Computed values

| Compound | Symmetry | System | Theory | Remark | Result |
|---|---|---|---|---|---|
| TlLiCl2 | Cmcm | +3% biaxial strain in the (010) plane | DFT-r2SCAN | - | energy relative to the unstrained structure 3.653 meV atom⁻¹; mean in-plane stress (negative in compression) 0.737 GPa |
| Zn2Ge2P2SbAs | P1 | +0.8% biaxial strain in the (001) plane | DFT-PBEsol | - | energy relative to the unstrained structure 0.943 meV atom⁻¹; mean in-plane stress (negative in compression) 0.841 GPa |
| B2 PdMn | Pm-3m | +2.4% biaxial strain in the (001) plane, other dimensions held | MACE-MPA-0 (machine-learned potential) | not the ground state | energy relative to the unstrained structure 15.11 meV atom⁻¹; mean in-plane stress (negative in compression) 6.191 GPa |
| 4H-ZnS | - | +2% uniaxial strain along [11-20], other dimensions held | DFT-PBEsol | - | energy relative to the unstrained structure 2.982 meV atom⁻¹; uniaxial stress σ (positive in tension) 2.453 GPa |
| Ga3AgBa | I4mm | +1.6% biaxial strain in the (001) plane | r2SCAN+D3(BJ) | doubtful | energy relative to the unstrained structure 2.332 meV atom⁻¹ |
| Ta2SrBa3O9 | P-3m1 | +2% biaxial strain in the (0001) plane | DFT-PBEsol | - | energy relative to the unstrained structure 6.597 meV atom⁻¹; mean in-plane stress (negative in compression) 3.394 GPa |
| Zn4Hg2S5Se | R3m | -1% biaxial strain in the (0001) plane | DFT-r2SCAN | - | energy relative to the unstrained structure 1.616 meV atom⁻¹; mean in-plane stress (negative in compression) -1.188 GPa |
| Ga2Se2S | Cm | -3% biaxial strain in the (100) plane | r2SCAN+D3(BJ) | - | energy relative to the unstrained structure 20.46 meV atom⁻¹; mean in-plane stress (negative in compression) -5.062 GPa |
| Sc2S3 | R-3c | +0.8% biaxial strain in the (11-20) plane | DFT-PBEsol | - | energy relative to the unstrained structure 0.998 meV atom⁻¹; mean in-plane stress (negative in compression) 0.972 GPa |
| BaMg2SeS2 | Immm | -1.5% uniaxial strain along [001] | DFT-r2SCAN | - | energy relative to the unstrained structure 1.516 meV atom⁻¹; uniaxial stress σ (positive in tension) -1.353 GPa |
| Sr6AlFeO2 | Fm-3m | -1.5% uniaxial strain along [111], other dimensions held | DFT-r2SCAN | doubtful: the cells may be in different spin or electronic states, so their differences needn't come from the stated change | energy relative to the unstrained structure -29.77 meV atom⁻¹ |
| Sr4GeTeI2 | P2/m | +3% uniaxial strain along [100] | r2SCAN-L | - | energy relative to the unstrained structure 4.002 meV atom⁻¹; uniaxial stress σ (positive in tension) 1.162 GPa |
| fcc Ir | Fm-3m | -0.8% biaxial strain in the (111) plane | MEAM (force field) | - | energy relative to the unstrained structure 4.811 meV atom⁻¹; mean in-plane stress (negative in compression) -6.953 GPa |
| AlRbPH | P63mc | +1.5% biaxial strain in the (0001) plane | DFT-r2SCAN | - | energy relative to the unstrained structure 3.391 meV atom⁻¹; mean in-plane stress (negative in compression) 1.622 GPa |
| CuCo2Nb3 | P-3m1 | +1% uniaxial strain along [11-20] | MACE-MPA-0 (machine-learned potential) | - | energy relative to the unstrained structure 0.655 meV atom⁻¹; uniaxial stress σ (positive in tension) 1.475 GPa |
| Au2SbAsS4 | P1 | -2% biaxial strain in the (010) plane | DFT-PBEsol | - | energy relative to the unstrained structure 2.009 meV atom⁻¹; mean in-plane stress (negative in compression) -0.651 GPa |